formula & space group & system & method & remark & result \\
\hline
Ca$_{2}$TaN$_{3}$(1 1 0) slab & No. 36 & top layer N, then CaTaN, from the bulk band edges & HSE06 & - & conduction band minimum below the vacuum level 0.47 eV \\
Hf$_{2}$GaTe & No. 63 & - & r²SCAN+rVV10 & - & exfoliation energy (E$_{exf}$) 32.0 meV/Å^2; E$_{exf}$ 56 meV/atom; monolayer DOS at E$_{F}$ 0.26 per eV per atom; work function of the layer 3.78 eV; single-layer thickness (outermost atoms, center to center) 9.38 angstrom \\
indium monobismuthide(1 0 1) slab & No. 129 & top layer In, then Bi & r²SCAN+rVV10 & - & out-of-plane displacement of outer indium atoms (positive away from the slab centre) -0.35 angstrom \\
La3Au4Zn4 & Immm & (100) surface, ending in La3Au4Zn4 over La3Au4Zn4 & r2SCAN & - & out-of-plane displacement of outer zinc atoms (positive away from the slab centre) 0.00 angstrom \\
NaPrTe$_{2}$ & No. 227 & H in an interstitial position (H$_{\mathrm{i}}$) & r²SCAN+rVV10 with HSE06 band edges & 4f levels left out & (+/-) level relative to the valence band maximum 0.76 eV; (+/-) level's depth below the conduction band minimum 0.87 eV \\
sulvanite-type Cu$_{3}$NbTe$_{4}$ & - & Nb-site Ti (Ti$_{\mathrm{Nb}}$), in the growth limit that most favours this defect & r²SCAN+rVV10 with HSE06 band edges & - & defect formation enthalpy with the Fermi energy at midgap -0.24 eV \\
ordered Ga$_{0.5}$Al$_{0.5}$N & No. 156 & Al hopping between interstitial positions, ion charge: 3, path: the easiest & r²SCAN on a learned potential's paths & - & migration barrier 1.21 eV \\
rutile tin(IV) oxide & - & Sn-site Gd (Gd$_{\mathrm{Sn}}$) & r²SCAN with HSE06 band edges & further charges may be stable & zero-phonon line energy E$_{ZPL}$ for capture of an electron by the defect with charge 0 1.95 eV; reorganization energy for electron capture by the q = 0 defect 1.06 eV; average phonon energy ⟨ħω⟩ for electron trapping at a defect of charge 0 49 meV; lower limit of the Huang-Rhys parameter for electron capture at q = 0 21.8; classical nonradiative multiphonon (NMP) barrier for electron capture in charge state 0 0.19 eV; E$_{em}$ (radiative e⁻ capture, initial charge 0) 0.89 eV \\